[DFT (PBE)] PtSeTe (space group P3m1), (11-20) surface, 7.8 Å film (remark: doubtful): electronic density of states near the Fermi level (within about 0.2 eV) = 0.666 states/eV per atom
[DFT (PBEsol)] ordered Ni2Ge0.5Si0.5 (1 0 0) surface (space group Pmn21), 3.7 Å slab: electronic density of states near the Fermi level (within about 0.2 eV) = 0.989 states/eV per atom
[r2SCAN meta-GGA] YTiSi (1 0 0) surface (space group P4/nmm), 4.0 Å slab: electronic density of states near the Fermi level (within about 0.2 eV) = 0.565 states/eV per atom, near-E_F spin polarization = 3.08 %, largest on-site spin moment = 0.926 μB
[vdW-DF] CoWP (0 0 1) surface (space group Pnma), 13.4 Å slab (remark: doubtful: the average over energy may be far from the value at the Fermi level itself, and can even change the other way): electronic density of states near the Fermi level (within about 0.2 eV) = 0.660 states/eV per atom
[DFT (PBE)] RuNiSi4 (1 0 1) surface (space group P4/mmm), 9.6 Å slab: electronic density of states near the Fermi level (within about 0.2 eV) = 0.539 states/eV per atom
[DFT (PBEsol)] Ti2AgZn (space group P4/mmm): electronic density of states near the Fermi level (within about 0.2 eV) = 1.214 states/eV per atom, mean Fermi velocity ⟨v_F⟩ = 3.099 10⁵ m/s, near-E_F spin polarization = -9.24 %, largest on-site spin moment = 0.265 μB
[r2SCAN meta-GGA] pyrite-type CuSe2 (0 0 1) surface, 9.1 Å slab: electronic density of states near the Fermi level (within about 0.2 eV) = 0.656 states/eV per atom
[DFT (PBE)] rock-salt LaAs (space group Fm-3m), (110) surface, 10.9 Å film: electronic density of states near the Fermi level (within about 0.2 eV) = 0.343 states/eV per atom
[optB86b-vdW] MnAlGe, (100) film, about 8 Å thick: electronic density of states near the Fermi level (within about 0.2 eV) = 0.664 states/eV per atom, near-E_F spin polarization = -12.92 %, largest on-site spin moment = 2.543 μB
[DFT (PBEsol)] K2NiF4-type Sr2VO4 (0 0 1) surface, 12.6 Å slab: electronic density of states near the Fermi level (within about 0.2 eV) = 0.357 states/eV per atom, near-E_F spin polarization = 83.04 %, largest on-site spin moment = 0.691 μB
[DFT (PBEsol)] ScMo2Ga4 (space group I4/mmm), (101) surface, 12.3 Å film: electronic density of states near the Fermi level (within about 0.2 eV) = 0.421 states/eV per atom
[DFT (PBE)] δ-TiH2 (1 1 1) surface, 7.7 Å slab: electronic density of states near the Fermi level (within about 0.2 eV) = 0.760 states/eV per atom
[r2SCAN+rVV10] alpha-Sn (remark: doubtful): electronic density of states near the Fermi level (within about 0.2 eV) = 0.045 states/eV per atom
[rev-vdW-DF2] AgCu2Sn (space group P-6m2), (11-20) surface, 8.1 Å film (remark: doubtful: the cells may differ in a second way, such as a distortion that only some of them made, so their differences needn't come from the stated change): electronic density of states near the Fermi level (within about 0.2 eV) = 0.295 states/eV per atom
[r2SCAN meta-GGA] rutile VO2: electronic density of states near the Fermi level (within about 0.2 eV) = 0.460 states/eV per atom, near-E_F spin polarization = 100 %, largest on-site spin moment = 1.126 μB
[DFT (PBE)] LuN, (001)-cut slab, approximately 10 Å thick, with Ti on the outermost Lu sites: electronic density of states near the Fermi level (within about 0.2 eV) = 0.326 states/eV per atom
[DFT (PBE)] Mo (space group Im-3m), (110) surface, 20.1 Å film: electronic density of states near the Fermi level (within about 0.2 eV) = 0.779 states/eV per atom
[DFT (PBE)] Nb3CN2 (space group P-6m2): electronic density of states near the Fermi level (within about 0.2 eV) = 0.416 states/eV per atom, G_VRH = 182.2 GPa, E_Hill = 453.5 GPa, C11 = 527.3 GPa, C12 = 195.8 GPa, C13 = 118.5 GPa
[DFT (PBEsol)] hexagonal ReB2: electronic density of states near the Fermi level (within about 0.2 eV) = 0.212 states/eV per atom
[DFT (PBE)] HfMoN2 (11-20) surface (space group P-6m2), 4.4 Å slab: electronic density of states near the Fermi level (within about 0.2 eV) = 0.659 states/eV per atom
[DFT (PBE)] Ag3As (0001) surface (space group P63/mmc), 4.8 Å slab: electronic density of states near the Fermi level (within about 0.2 eV) = 0.335 states/eV per atom
[r2SCAN meta-GGA] HfSTe (space group P3m1): electronic density of states near the Fermi level (within about 0.2 eV) = 0.152 states/eV per atom, mean Fermi velocity ⟨v_F⟩ = 3.518 10⁵ m/s
[DFT-LDA] gamma-TiCu (0 0 1) surface, 17.8 Å slab: electronic density of states near the Fermi level (within about 0.2 eV) = 0.968 states/eV per atom
[DFT (PBE)] CaLi2, (10-10) film, about 11 Å thick, with Ba for the outermost Ca: electronic density of states near the Fermi level (within about 0.2 eV) = 0.742 states/eV per atom
[DFT (PBEsol)] rock-salt TaC (0 0 1) surface, 11.1 Å slab: electronic density of states near the Fermi level (within about 0.2 eV) = 0.341 states/eV per atom
[DFT (PBE)] B2 CoGa (1 1 0) surface (space group Pm-3m), 10.2 Å slab: electronic density of states near the Fermi level (within about 0.2 eV) = 0.679 states/eV per atom
[DFT (PBE)] L10 FePd (1 1 0) surface, 3.8 Å slab: electronic density of states near the Fermi level (within about 0.2 eV) = 1.078 states/eV per atom, near-E_F spin polarization = -63.74 %, largest on-site spin moment = 3.099 μB
[DFT (PBE)] PdTeSe (0 0 1) surface (space group C2/m), 17.3 Å slab: electronic density of states near the Fermi level (within about 0.2 eV) = 0.356 states/eV per atom
[DFT (PBE)] Ru3Rh (0 0 1) surface (space group Cmcm), 8.6 Å slab: electronic density of states near the Fermi level (within about 0.2 eV) = 1.208 states/eV per atom
[RPBE] ordered Hf0.5Ti0.5GeSi (1 0 0) surface (space group C2), 4.4 Å slab (remark: doubtful): electronic density of states near the Fermi level (within about 0.2 eV) = 0.329 states/eV per atom
[DFT (PBE)] orthorhombic Cu2GeSe3 (space group Imm2), (100) surface, 10.1 Å film (remark: doubtful): electronic density of states near the Fermi level (within about 0.2 eV) = 0.231 states/eV per atom
[DFT (PBEsol)] GdN (0 0 1) surface (space group Fm-3m), 4.9 Å slab: electronic density of states near the Fermi level (within about 0.2 eV) = 0.028 states/eV per atom, near-E_F spin polarization = 87.78 %, largest on-site spin moment = 6.897 μB